Simulation summary

According to transition-state theory on PBE0-D3(BJ), the gas-phase reaction GaMe2Et → GaHMe2 + C2H4 (remark: not checked against measurements) has a lg(k∞/s⁻¹) at T = 200 °C of -4.1, a lg(k∞/s⁻¹) at T = 300 °C of -1.2 and a lg(k∞/s⁻¹) at T = 400 °C of 0.9.
At the transition-state theory on r2SCAN-D4//PBE0-D3(BJ) level, the gas-phase reaction Ti(NHtBu)(NMe2)3 → Ti(NH2)(NMe2)3 + Me2C=CH2 (remark: not checked against measurements) shows a lg(k∞/s⁻¹) at T = 200 °C of -16.8, a lg(k∞/s⁻¹) at T = 300 °C of -11.6 and a lg(k∞/s⁻¹) at T = 400 °C of -7.9.
At the transition-state theory on CCSD(T)//PBE0-D3(BJ) level, the gas-phase reaction WHF3 → WF2 + HF (remark: not checked against measurements) shows a lg(k∞/s⁻¹) at T = 200 °C of -17.2, a lg(k∞/s⁻¹) at T = 300 °C of -11.9 and a lg(k∞/s⁻¹) at T = 400 °C of -8.1.
At the transition-state theory on ωB97M(2)//PBE0-D3(BJ) level, the gas-phase reaction SnH3(NiPr2) → SnH4 + iPrN=CMe2 (remark: not checked against measurements) shows a lg(k∞/s⁻¹) at T = 200 °C of -14.0, a lg(k∞/s⁻¹) at T = 300 °C of -9.2 and a lg(k∞/s⁻¹) at T = 400 °C of -5.8.
According to transition-state theory on r2SCAN-D4//PBE0-D3(BJ), the gas-phase reaction ReO3(OiPr) → ReO3(OH) + propene (remark: not checked against measurements) has a lg(k∞/s⁻¹) at T = 200 °C of -4.9, a lg(k∞/s⁻¹) at T = 300 °C of -1.6 and a lg(k∞/s⁻¹) at T = 400 °C of 0.7.
At the transition-state theory on CCSD(T)//PBE0-D3(BJ) level, the gas-phase reaction SiH3(tBu) → SiH2 + isobutane (remark: not checked against measurements) shows a lg(k∞/s⁻¹) at T = 200 °C of -17.3, a lg(k∞/s⁻¹) at T = 300 °C of -11.8 and a lg(k∞/s⁻¹) at T = 400 °C of -8.0.
According to transition-state theory on ωB97M(2)//PBE0-D3(BJ), the gas-phase reaction GeH3(iBu) → GeH2 + isobutane (remark: not checked against measurements) has a lg(k∞/s⁻¹) at T = 200 °C of -14.6, a lg(k∞/s⁻¹) at T = 300 °C of -9.7 and a lg(k∞/s⁻¹) at T = 400 °C of -6.3.
According to transition-state theory on r2SCAN-D4//PBE0-D3(BJ), the gas-phase reaction P(NEt2)3 → PH(NEt2)2 + EtN=CHMe (remark: not checked against measurements) has a lg(k∞/s⁻¹) at T = 200 °C of -12.5, a lg(k∞/s⁻¹) at T = 300 °C of -7.9 and a lg(k∞/s⁻¹) at T = 400 °C of -4.7.